Relaxed structures from a DFT study of interstitial H near the interface of orthorhombic Hf0.5Zr0.5O2(100) on amorphous Al2O3

They can include metastable forms and reference structures, such as a clean host or a free molecule. Learned potentials proposed many of the starting structures, and made any amorphous part.

A periodic cell (Al54HHf25O181Zr25, charge +1), relaxed in r2SCAN:
286
Lattice="11.3069 0 0 0.0483 11.343 0 0 0 24.4208" pbc="T T T"
O 7.108 3.956 0.037
O 6.19 1.587 0.076
O 1.39 3.405 0.147
O 8.625 6.113 0.148
O 3.621 8.17 0.126
O 7.531 8.682 0.113
O 4.487 10.749 0.082
O 4.689 4.473 0.213
O 10.087 10.066 0.371
O 8.969 2.165 0.478
O 11.134 6.446 0.485
O 1.822 10.983 0.509
Zr 6.415 11.099 0.951
Zr 1.905 1.647 1.134
Zr 8.859 4.244 1.146
Zr 4.146 6.375 1.068
Zr 11.1 8.306 1.241
Hf 1.07 5.058 1.417
Hf 9.867 0.609 1.543
Hf 5.534 3.033 1.452
Hf 7.55 7.206 1.506
Hf 3.25 9.729 1.471
O 3.783 1.807 1.79
O 8.166 10.935 1.955
O 10.648 4.028 2.059
O 1.547 8.597 2.065
O 5.928 6.157 2.225
O 9.436 7.911 2.413
O 0.408 1.126 2.487
O 2.787 5.63 2.527
O 5.085 10.208 2.469
O 7.303 3.401 2.554
O 6.061 1.206 2.692
O 3.861 7.989 2.733
O 1.626 3.384 2.771
O 8.365 5.66 2.788
O 10.567 10.262 2.851
O 0.361 6.408 3.076
O 7.088 8.53 3.103
O 2.637 10.932 3.12
O 9.383 1.752 3.206
O 4.865 3.927 3.209
Zr 4.344 0.634 3.725
Zr 8.797 9.652 3.711
Zr 11.139 2.881 3.78
Zr 2.107 7.422 3.792
Zr 6.583 5.119 3.867
Hf 7.55 1.835 4.073
Hf 3.063 4.075 4.112
Hf 9.873 6.36 4.074
Hf 5.322 8.645 4.091
Hf 0.795 10.887 4.096
O 3.159 2.01 4.619
O 0.927 8.85 4.641
O 7.701 11.107 4.619
O 9.991 4.327 4.654
O 5.43 6.605 4.695
O 0.132 1.266 5.127
O 2.396 5.813 5.126
O 9.201 8.085 5.089
O 4.675 10.381 5.122
O 6.924 3.521 5.188
O 5.788 1.296 5.365
O 1.294 3.54 5.4
O 8.083 5.822 5.382
O 3.54 8.118 5.378
O 10.345 10.361 5.427
O 8.827 2.01 5.827
O 4.332 4.277 5.838
O 11.116 6.554 5.805
O 6.611 8.84 5.808
O 2.071 11.069 5.834
Zr 1.934 1.775 6.406
Zr 8.732 4.074 6.418
Zr 4.212 6.354 6.41
Zr 10.988 8.621 6.402
Zr 6.492 10.896 6.391
Hf 9.963 0.602 6.725
Hf 5.482 2.864 6.746
Hf 0.947 5.13 6.723
Hf 7.748 7.409 6.716
Hf 3.246 9.686 6.74
O 3.774 1.696 7.291
O 10.566 3.968 7.301
O 6.068 6.24 7.252
O 1.521 8.569 7.29
O 8.3 10.807 7.31
O 0.437 1.095 7.74
O 2.714 5.645 7.713
O 7.248 3.397 7.776
O 9.506 7.938 7.768
O 5.036 10.187 7.805
O 6.135 1.14 8.037
O 1.596 3.372 8.047
O 8.435 5.658 8.001
O 3.888 7.941 7.996
O 10.63 10.189 8.032
O 9.38 1.751 8.49
O 4.88 3.962 8.49
O 0.352 6.274 8.451
O 7.146 8.494 8.464
O 2.668 10.788 8.5
Zr 4.371 0.571 9.047
Zr 6.604 5.148 9.023
Zr 2.098 7.377 9.004
Zr 11.091 2.849 9.055
Zr 8.826 9.705 9.085
Hf 0.806 10.806 9.297
Hf 7.586 1.846 9.425
Hf 3.077 3.991 9.36
Hf 9.863 6.387 9.357
Hf 5.363 8.571 9.401
O 5.345 6.529 9.828
O 3.163 1.949 9.928
O 0.891 8.794 9.913
O 10.055 4.361 10.011
O 7.691 11.164 9.983
O 2.406 5.713 10.24
O 0.159 1.171 10.314
O 6.979 3.573 10.378
O 9.266 8.105 10.43
O 4.713 10.32 10.524
O 8.037 5.877 10.567
O 3.486 8.056 10.644
O 10.265 10.431 10.644
O 5.712 1.335 10.716
O 1.282 3.455 10.714
O 6.751 8.886 11.029
O 8.863 2.017 11.183
O 4.328 4.22 11.218
O 11.088 6.607 11.188
O 2.07 10.892 11.185
Zr 1.851 1.535 11.532
Zr 4.068 6.266 11.626
Zr 8.605 4.161 11.676
Zr 11.025 8.753 11.652
Zr 6.492 10.861 11.709
Hf 0.767 5.041 11.86
Hf 7.847 7.41 11.973
Hf 3.366 9.529 12.096
Hf 9.985 0.611 12.184
Hf 5.324 2.739 12.202
O 5.883 6.814 12.348
O 3.409 1.957 12.74
O 10.437 4.129 12.676
O 2.3 5.906 12.73
O 1.47 8.535 12.792
O 8.407 10.686 12.755
O 0.359 1.639 12.944
O 7.073 3.403 12.986
O 8.313 5.724 13.14
O 11.085 10.36 13.123
O 6.094 0.918 13.227
O 9.639 8.092 13.164
O 5.173 9.79 13.21
O 3.774 7.689 13.356
O 9.403 2 13.941
O 1.35 3.85 13.94
Al 5.568 7.816 13.878
O 7.337 8.24 13.866
O 2.834 10.472 13.874
Al 10.949 2.986 13.964
Al 2.086 7.162 14.024
O 4.411 3.776 14.102
Al 8.635 9.49 14.098
Al 2.883 2.881 14.165
Al 1.177 9.925 14.178
Al 7.893 2.764 14.385
O 0.287 6.392 14.522
Al 6.403 0.329 14.849
Al 7.635 5.811 14.766
O 5.878 6.103 14.819
Al 10.15 7.369 14.775
Al 4.168 10.005 14.979
Al 4.459 5.132 15.17
O 2.761 5.796 15.329
O 1.612 8.433 15.275
O 7.726 10.483 15.329
O 8.04 4.194 15.438
Al 0.974 4.968 15.402
O 10.017 9.073 15.429
O 7.014 1.802 15.519
O 2.41 2.072 15.547
O 5.052 8.488 15.455
O 10.784 3.914 15.617
O 0.782 10.99 15.632
O 8.848 6.684 15.805
O 5.059 11.336 15.807
Al 1.717 0.883 16.506
O 3.202 10.005 16.541
Al 11.007 10.005 16.582
Al 9.334 4.046 16.656
O 4.473 4.87 16.938
Al 2.224 8.654 16.917
Al 8.222 10.372 17
Al 5.238 7.854 17.08
Al 7.327 2.012 17.213
O 1.23 5.242 17.23
O 9.072 2.386 17.276
O 9.836 11.011 17.413
Al 2.972 5.658 17.471
O 6.517 6.589 17.469
O 3.421 7.411 17.507
Al 4.362 11.02 17.49
O 0.532 1.424 17.736
Al 8.508 6.889 17.724
O 7.285 0.328 17.793
O 8.292 8.784 17.815
O 0.717 9.161 17.778
O 2.848 0.688 17.877
O 6.426 3.222 17.942
Al 5.967 4.875 17.913
O 5.366 9.403 17.887
O 8.862 5.098 18.001
Al 10.168 1.293 18.138
O 10.367 7.084 18.333
Al 0.303 5.849 18.613
H 8.717 8.935 18.703
O 5.047 0.17 19.084
Al 1.679 1.11 19.176
O 3.166 5.397 19.304
O 1.378 7.069 19.328
Al 0.081 8.336 19.288
Al 6.928 0.103 19.516
Al 5.02 9.332 19.6
O 1.688 2.872 19.739
O 10.87 4.728 19.743
O 5.875 4.978 19.676
O 7.993 6.836 19.726
O 10.201 2.094 19.753
O 3.222 9.202 19.817
Al 3.129 7.266 19.928
O 5.005 7.545 19.854
Al 9.049 5.144 19.95
O 0.552 11.173 19.962
O 8.746 0.158 20.084
O 9.815 8.931 20.078
Al 3.072 3.901 20.236
O 4.456 2.838 20.293
O 8.136 3.696 20.303
Al 6.316 6.504 20.342
O 6.791 1.641 20.359
Al 0.084 3.192 20.405
O 6.486 9.987 20.372
O 2.764 0.558 20.528
Al 4.45 1.085 20.468
Al 6.282 3.395 20.451
Al 8.597 1.971 20.636
Al 2.053 10.243 20.74
Al 10.258 10.624 20.657
O 0.829 8.892 20.943
Al 8.933 7.695 21.175
O 9.338 5.981 21.556
O 3.063 7.17 21.826
O 2.531 4.3 21.928
O 5.013 0.28 21.968
O 0.216 2.752 22.108
O 6.418 6.266 22.072
O 7.76 8.7 22.054
Al 6.345 10.289 22.121
O 6.226 3.525 22.266
O 8.736 2.062 22.398
O 0.489 6.346 22.406
Al 0.294 8.105 22.419
O 2.785 10.086 22.404
O 10.335 10.557 22.401
O 5.309 8.89 22.559
Al 2.138 5.888 22.667
Al 3.612 8.568 22.84
Al 1.796 2.974 22.904
O 9.886 7.984 22.867
Al 3.643 0.134 23.111
Al 6.601 7.775 23.126
Al 10.068 5.983 23.297
O 2.74 1.599 23.374
Al 7.282 2.488 23.385
Al 10.182 2.458 23.421
Al 6.046 4.978 23.4
Al 8.853 9.584 23.419
O 7.455 10.875 23.388
O 10.039 4.213 23.767
O 0.834 8.927 23.834
Al 0.265 10.673 23.827
O 11.146 1.092 24.23
O 5.918 6.675 24.332
O 2.418 5.834 24.383

A periodic cell (Al54HHf25O181Zr25, charge -1), relaxed in r2SCAN:
286
Lattice="11.3069 0 0 0.0483 11.343 0 0 0 24.4208" pbc="T T T"
O 6.189 1.592 0.075
O 1.356 3.406 0.141
O 3.601 8.172 0.129
O 7.535 8.684 0.144
O 4.47 10.792 0.118
O 4.692 4.473 0.208
O 8.619 6.105 0.16
O 10.089 10.066 0.402
O 9.037 2.174 0.541
O 11.134 6.43 0.512
O 1.814 10.98 0.53
Zr 6.427 11.094 0.946
Zr 4.14 6.377 1.046
Zr 1.902 1.655 1.121
Zr 8.859 4.23 1.125
Zr 11.1 8.298 1.218
Hf 5.535 3.036 1.44
Hf 1.074 5.056 1.405
Hf 9.884 0.6 1.547
Hf 7.547 7.193 1.505
Hf 3.25 9.725 1.466
O 3.78 1.82 1.792
O 8.169 10.943 1.98
O 10.645 4.047 2.075
O 1.541 8.591 2.071
O 5.922 6.145 2.227
O 9.446 7.903 2.421
O 0.418 1.124 2.492
O 7.303 3.396 2.534
O 2.796 5.625 2.519
O 5.095 10.196 2.478
O 6.061 1.206 2.695
O 3.864 7.987 2.737
O 1.633 3.381 2.768
O 8.367 5.651 2.795
O 10.575 10.259 2.877
O 0.378 6.395 3.099
O 7.096 8.518 3.115
O 2.649 10.923 3.134
O 9.399 1.747 3.229
O 4.874 3.919 3.212
Zr 4.351 0.63 3.722
Zr 8.802 9.645 3.709
Zr 11.145 2.883 3.774
Zr 2.112 7.421 3.787
Zr 6.588 5.115 3.862
Hf 7.56 1.827 4.064
Hf 3.071 4.074 4.104
Hf 9.881 6.357 4.064
Hf 5.327 8.646 4.088
Hf 0.806 10.886 4.101
O 3.173 2.009 4.622
O 7.714 11.104 4.629
O 10.004 4.326 4.66
O 5.44 6.604 4.694
O 0.946 8.851 4.653
O 0.148 1.267 5.13
O 2.416 5.811 5.125
O 9.217 8.082 5.093
O 4.687 10.382 5.129
O 6.943 3.513 5.174
O 5.801 1.291 5.372
O 1.312 3.54 5.401
O 8.093 5.821 5.379
O 3.555 8.118 5.385
O 10.363 10.358 5.444
O 8.838 2.004 5.832
O 4.35 4.276 5.835
O 11.131 6.553 5.809
O 6.625 8.841 5.809
O 2.089 11.069 5.842
Zr 1.953 1.776 6.409
Zr 8.751 4.071 6.412
Zr 4.23 6.355 6.41
Zr 11.009 8.618 6.409
Zr 6.509 10.894 6.396
Hf 9.981 0.603 6.727
Hf 5.497 2.862 6.745
Hf 0.967 5.132 6.721
Hf 7.771 7.41 6.71
Hf 3.266 9.687 6.747
O 6.089 6.241 7.244
O 3.79 1.698 7.301
O 10.591 3.963 7.295
O 1.543 8.572 7.298
O 8.315 10.81 7.321
O 0.457 1.094 7.735
O 2.735 5.647 7.709
O 7.262 3.397 7.756
O 9.526 7.936 7.767
O 5.056 10.187 7.81
O 8.463 5.656 7.985
O 3.91 7.943 8.004
O 10.647 10.189 8.044
O 6.149 1.141 8.051
O 1.621 3.373 8.055
O 0.382 6.275 8.447
O 9.403 1.752 8.489
O 4.9 3.965 8.489
O 7.167 8.491 8.458
O 2.691 10.794 8.505
Zr 6.636 5.151 9.013
Zr 2.127 7.372 9.015
Zr 4.395 0.568 9.066
Zr 11.115 2.851 9.059
Zr 8.84 9.705 9.1
Hf 0.828 10.804 9.301
Hf 7.616 1.836 9.43
Hf 3.106 3.986 9.37
Hf 9.892 6.382 9.355
Hf 5.392 8.569 9.413
O 5.372 6.524 9.819
O 3.192 1.952 9.948
O 0.929 8.798 9.916
O 10.063 4.353 9.989
O 7.711 11.165 9.996
O 2.452 5.71 10.24
O 0.203 1.176 10.298
O 7.035 3.577 10.338
O 9.314 8.103 10.416
O 8.065 5.893 10.544
O 4.747 10.316 10.52
O 5.735 1.338 10.748
O 1.304 3.465 10.73
O 3.523 8.049 10.657
O 10.286 10.435 10.65
O 6.813 8.894 11.01
O 8.89 1.997 11.179
O 4.372 4.206 11.228
O 11.132 6.592 11.172
O 2.109 10.901 11.189
Zr 1.86 1.536 11.547
Zr 4.114 6.259 11.635
Zr 8.62 4.158 11.655
Zr 11.058 8.752 11.663
Zr 6.514 10.853 11.746
Hf 0.804 5.043 11.9
Hf 7.904 7.424 11.972
Hf 3.383 9.52 12.113
Hf 9.98 0.585 12.222
Hf 5.318 2.714 12.249
O 5.919 6.848 12.324
O 10.448 4.111 12.654
O 2.369 5.9 12.728
O 3.413 1.945 12.777
O 1.508 8.515 12.785
O 8.434 10.658 12.798
O 0.363 1.627 12.946
O 7.087 3.381 12.957
O 8.306 5.7 13.087
O 9.68 8.059 13.119
O 11.146 10.358 13.104
O 5.201 9.76 13.16
O 6.116 0.894 13.267
O 3.811 7.685 13.4
O 9.401 1.976 13.93
Al 10.954 2.976 13.949
O 1.368 3.859 13.894
Al 5.611 7.807 13.868
O 7.39 8.222 13.88
O 2.861 10.434 13.899
Al 2.115 7.15 14.036
O 4.409 3.792 14.13
Al 2.886 2.893 14.188
Al 8.611 9.514 14.225
Al 1.191 9.903 14.217
Al 7.891 2.747 14.373
O 0.341 6.363 14.418
Al 7.678 5.777 14.734
Al 10.217 7.354 14.717
O 5.915 6.087 14.776
Al 6.421 0.364 14.934
Al 4.196 9.955 15.018
Al 4.471 5.169 15.196
O 2.754 5.806 15.34
O 1.601 8.41 15.284
O 8.054 4.172 15.405
Al 0.978 4.966 15.386
O 10.08 9.047 15.368
O 7.753 10.573 15.407
O 6.91 1.914 15.517
O 2.333 2.098 15.549
O 5.209 8.509 15.456
O 10.806 3.901 15.556
O 0.762 10.973 15.649
O 9.012 6.515 15.705
O 5.032 11.334 15.805
Al 1.672 0.888 16.514
O 3.216 9.946 16.539
Al 9.37 4.091 16.604
Al 10.953 10 16.606
O 4.419 4.876 16.946
Al 6.133 8.111 16.916
O 7.888 8.504 17.039
Al 2.184 8.648 16.956
Al 7.319 2.124 17.202
O 9.086 2.428 17.193
O 1.145 5.238 17.212
Al 8.075 10.295 17.238
O 6.629 6.432 17.396
Al 2.901 5.661 17.477
Al 4.341 10.991 17.487
O 9.774 10.966 17.452
Al 8.561 6.888 17.632
O 0.491 1.4 17.744
O 7.254 0.51 17.772
O 3.073 7.381 17.754
O 0.687 9.19 17.808
O 2.814 0.665 17.855
Al 5.884 4.906 17.939
O 5.399 9.38 17.863
O 6.423 3.28 18.034
O 8.966 5.101 17.989
Al 10.109 1.288 18.088
O 10.325 7.161 18.261
Al 0.202 5.855 18.603
H 7.847 9.9 18.81
O 5.014 0.086 19.06
Al 1.673 1.089 19.189
O 3.09 5.343 19.29
Al 0.049 8.345 19.314
O 1.212 7 19.487
Al 7.087 11.265 19.471
Al 4.981 9.328 19.563
O 10.114 2.09 19.704
O 1.635 2.841 19.745
O 5.803 5.004 19.699
O 7.954 6.836 19.711
Al 3.065 7.276 19.744
O 10.82 4.719 19.764
O 3.183 9.222 19.783
Al 9.002 5.132 19.945
O 4.965 7.553 19.864
O 0.554 11.208 20.017
O 4.423 2.812 20.225
Al 3.03 3.867 20.224
O 9.86 8.899 20.174
O 8.744 0.153 20.271
O 6.73 1.567 20.336
Al 6.238 3.363 20.333
O 8.086 3.68 20.3
Al 6.271 6.525 20.345
Al 4.532 1.058 20.444
Al 0.017 3.161 20.373
O 2.804 0.561 20.526
O 6.325 10.001 20.499
Al 8.531 1.936 20.649
Al 2.07 10.259 20.749
Al 10.268 10.601 20.698
O 0.85 8.942 20.983
Al 8.892 7.699 21.121
O 9.303 5.995 21.554
O 3.049 7.173 21.812
O 2.496 4.277 21.924
O 5.002 0.372 22.05
O 0.155 2.729 22.091
O 6.4 6.286 22.078
O 7.775 8.688 22.078
O 6.137 3.541 22.199
Al 6.269 10.346 22.188
O 8.668 2.084 22.426
O 0.469 6.347 22.431
Al 0.279 8.113 22.413
O 2.804 10.096 22.419
O 10.33 10.531 22.448
Al 2.129 5.893 22.629
O 5.304 8.914 22.668
Al 3.599 8.548 22.818
Al 1.734 2.968 22.886
O 9.891 7.963 22.955
Al 3.616 0.155 23.126
Al 6.603 7.788 23.133
Al 7.151 2.505 23.28
Al 10.054 6 23.28
O 2.683 1.602 23.395
Al 10.14 2.453 23.426
Al 6.03 4.987 23.363
Al 8.859 9.56 23.418
O 7.439 10.866 23.432
O 10.029 4.219 23.76
O 0.842 8.922 23.843
Al 0.264 10.663 23.834
O 11.147 1.083 24.223
O 5.923 6.676 24.342
O 7.108 3.942 24.398
O 2.42 5.823 24.364

A periodic cell (Al54HHf25O181Zr25, charge +1), relaxed in r2SCAN:
286
Lattice="11.3069 0 0 0.0483 11.343 0 0 0 24.4208" pbc="T T T"
O 6.206 1.584 0.104
O 7.113 3.962 0.089
O 3.624 8.181 0.106
O 7.531 8.698 0.114
O 4.5 10.758 0.087
O 1.4 3.41 0.161
O 4.694 4.478 0.231
O 8.624 6.126 0.152
O 10.085 10.083 0.372
O 8.945 2.171 0.457
O 11.133 6.452 0.503
O 1.824 10.992 0.512
Zr 6.423 11.093 0.958
Zr 1.916 1.652 1.142
Zr 4.145 6.389 1.063
Zr 8.874 4.265 1.157
Zr 11.102 8.321 1.236
Hf 1.081 5.068 1.416
Hf 9.872 0.619 1.546
Hf 5.546 3.035 1.472
Hf 7.551 7.217 1.514
Hf 3.255 9.731 1.461
O 3.792 1.811 1.8
O 8.176 10.944 1.961
O 10.662 4.018 2.054
O 1.553 8.593 2.061
O 5.935 6.162 2.234
O 9.446 7.922 2.418
O 0.416 1.133 2.492
O 2.798 5.636 2.528
O 5.09 10.21 2.47
O 7.318 3.406 2.578
O 6.069 1.209 2.707
O 3.87 7.994 2.728
O 1.637 3.392 2.78
O 8.377 5.672 2.791
O 10.579 10.273 2.847
O 0.374 6.4 3.091
O 7.097 8.541 3.106
O 2.645 10.934 3.118
O 9.392 1.76 3.205
O 4.878 3.931 3.224
Zr 4.351 0.637 3.729
Zr 8.812 9.66 3.714
Zr 11.151 2.888 3.784
Zr 2.117 7.426 3.791
Zr 6.595 5.125 3.873
Hf 7.559 1.843 4.082
Hf 3.072 4.082 4.117
Hf 9.886 6.369 4.08
Hf 5.33 8.65 4.092
Hf 0.807 10.894 4.095
O 3.169 2.016 4.623
O 0.938 8.855 4.639
O 7.716 11.114 4.623
O 10 4.334 4.654
O 5.441 6.611 4.702
O 0.146 1.274 5.131
O 2.41 5.82 5.133
O 9.214 8.094 5.094
O 4.688 10.386 5.123
O 6.936 3.53 5.203
O 5.8 1.301 5.372
O 1.307 3.547 5.407
O 8.095 5.831 5.385
O 3.553 8.123 5.379
O 10.36 10.368 5.425
O 8.844 2.019 5.83
O 4.342 4.284 5.847
O 11.127 6.559 5.814
O 6.623 8.845 5.808
O 2.084 11.074 5.835
Zr 1.951 1.782 6.41
Zr 8.747 4.082 6.421
Zr 4.226 6.36 6.413
Zr 11.008 8.629 6.402
Zr 6.507 10.9 6.392
Hf 9.982 0.61 6.724
Hf 0.964 5.138 6.729
Hf 7.763 7.418 6.718
Hf 3.26 9.691 6.742
Hf 5.498 2.872 6.751
O 3.789 1.705 7.294
O 10.583 3.975 7.303
O 6.082 6.25 7.261
O 1.54 8.567 7.29
O 8.321 10.811 7.306
O 0.455 1.103 7.746
O 2.733 5.649 7.724
O 7.268 3.402 7.786
O 9.525 7.944 7.769
O 5.05 10.193 7.801
O 6.152 1.145 8.036
O 8.452 5.667 8.001
O 3.904 7.946 8.005
O 10.656 10.195 8.028
O 1.612 3.38 8.055
O 9.4 1.753 8.492
O 4.898 3.971 8.496
O 0.373 6.28 8.459
O 7.167 8.505 8.465
O 2.684 10.797 8.5
Zr 4.389 0.577 9.045
Zr 6.621 5.156 9.027
Zr 2.12 7.38 9.013
Zr 11.109 2.857 9.059
Zr 8.852 9.712 9.077
Hf 0.824 10.822 9.299
Hf 7.602 1.852 9.421
Hf 3.094 4.006 9.366
Hf 9.882 6.392 9.356
Hf 5.383 8.577 9.404
O 5.371 6.537 9.846
O 3.188 1.962 9.933
O 0.926 8.806 9.916
O 10.064 4.363 10.002
O 7.708 11.165 9.969
O 0.183 1.186 10.327
O 2.429 5.725 10.257
O 6.99 3.577 10.386
O 9.291 8.113 10.428
O 4.733 10.328 10.51
O 8.058 5.881 10.563
O 10.302 10.435 10.633
O 5.733 1.342 10.712
O 1.306 3.472 10.729
O 3.517 8.059 10.669
O 6.759 8.877 11.033
O 8.882 2.022 11.175
O 4.349 4.233 11.218
O 11.112 6.609 11.193
O 2.096 10.911 11.188
Zr 1.888 1.555 11.542
Zr 4.096 6.271 11.649
Zr 11.059 8.758 11.648
Zr 8.635 4.162 11.664
Zr 6.517 10.868 11.701
Hf 0.803 5.055 11.888
Hf 7.879 7.418 11.967
Hf 3.383 9.548 12.096
Hf 10.018 0.621 12.168
Hf 5.356 2.754 12.192
O 5.915 6.791 12.39
O 10.462 4.118 12.67
O 8.441 10.691 12.706
O 3.442 1.985 12.76
O 2.339 5.936 12.751
O 1.501 8.547 12.797
O 0.397 1.637 12.951
O 7.098 3.422 12.992
O 8.357 5.726 13.125
O 9.672 8.097 13.146
O 11.094 10.358 13.13
O 6.134 0.937 13.213
O 5.19 9.821 13.179
O 3.816 7.715 13.422
O 7.381 8.277 13.834
O 9.43 1.974 13.917
O 1.371 3.882 13.931
Al 5.619 7.849 13.863
O 2.85 10.487 13.876
Al 10.973 2.975 13.961
O 4.417 3.848 14.1
Al 2.109 7.184 14.053
Al 8.686 9.52 14.067
Al 2.908 2.915 14.182
Al 1.193 9.939 14.188
Al 7.922 2.73 14.367
O 0.304 6.386 14.502
Al 7.693 5.728 14.744
Al 10.167 7.36 14.745
Al 6.417 0.338 14.836
O 5.963 6.121 14.926
Al 4.189 10.028 14.979
Al 4.481 5.183 15.201
O 1.596 8.453 15.293
O 7.775 10.531 15.273
O 8.095 4.139 15.437
Al 0.958 4.965 15.406
O 2.775 5.862 15.372
O 5.231 8.595 15.437
O 10.03 9.046 15.44
O 7.023 1.807 15.509
O 2.361 2.103 15.544
O 10.798 3.873 15.613
O 0.773 10.995 15.637
O 5.018 0.026 15.798
O 8.896 6.619 15.77
Al 1.651 0.924 16.511
O 3.243 9.98 16.523
Al 11.044 9.966 16.597
Al 9.36 3.98 16.684
O 4.353 4.734 16.925
Al 6.077 8.254 16.901
Al 2.244 8.659 16.942
Al 8.236 10.271 16.955
Al 7.333 1.958 17.203
O 1.175 5.228 17.226
O 9.071 2.33 17.338
O 7.83 8.558 17.302
Al 2.916 5.67 17.436
O 9.824 10.873 17.458
Al 4.342 11.053 17.485
O 6.093 6.573 17.635
O 7.304 0.257 17.745
Al 8.734 6.947 17.679
O 0.455 1.382 17.761
O 3.117 7.389 17.77
O 0.762 9.186 17.826
O 2.797 0.679 17.857
O 6.408 3.158 17.927
O 5.347 9.457 17.913
Al 5.752 4.716 17.984
O 8.905 5.133 17.97
O 10.419 7.167 18.244
Al 10.102 1.172 18.257
H 5.595 6.914 18.46
Al 0.278 5.853 18.615
O 5.068 0.296 19.021
Al 1.643 1.103 19.174
O 3.162 5.352 19.279
Al 0.106 8.362 19.327
Al 6.911 0.112 19.466
O 1.254 6.997 19.514
Al 5.03 9.257 19.608
O 1.684 2.868 19.738
O 10.837 4.735 19.736
O 5.868 4.927 19.728
O 7.996 6.823 19.686
O 10.216 2.121 19.799
Al 3.074 7.242 19.775
O 5.075 7.473 19.816
O 3.262 9.188 19.862
O 8.807 0.187 19.969
Al 9.036 5.141 19.951
O 0.541 11.181 19.972
O 9.858 8.905 20.119
Al 3.067 3.89 20.246
O 4.463 2.837 20.341
O 8.124 3.702 20.312
O 6.83 1.62 20.38
Al 0.094 3.219 20.418
Al 6.368 6.437 20.412
O 6.457 10.017 20.352
O 2.762 0.555 20.506
Al 4.441 1.082 20.456
Al 6.291 3.358 20.537
Al 8.617 1.981 20.643
Al 10.262 10.602 20.656
Al 2.079 10.25 20.754
O 0.857 8.94 20.978
Al 8.941 7.716 21.155
O 9.325 5.998 21.55
O 3.081 7.166 21.789
O 2.535 4.308 21.931
O 5.005 0.288 21.961
O 7.755 8.703 22.039
O 0.236 2.781 22.124
O 6.452 6.243 22.122
Al 6.334 10.304 22.109
O 6.266 3.502 22.328
O 8.766 2.058 22.398
O 0.485 6.356 22.427
Al 0.293 8.115 22.419
O 2.798 10.101 22.419
O 10.305 10.575 22.404
O 5.314 8.884 22.533
Al 2.147 5.91 22.645
Al 3.611 8.558 22.805
Al 1.815 2.993 22.919
O 9.883 7.992 22.883
Al 3.652 0.143 23.12
Al 6.609 7.788 23.138
Al 10.067 6.003 23.296
O 2.749 1.609 23.382
Al 10.204 2.475 23.415
Al 6.06 4.966 23.444
Al 8.856 9.597 23.412
O 7.451 10.882 23.375
Al 7.354 2.471 23.459
O 10.034 4.228 23.77
O 0.827 8.943 23.835
Al 0.259 10.686 23.824
O 11.148 1.107 24.236
O 2.423 5.842 24.373
O 5.922 6.693 24.35
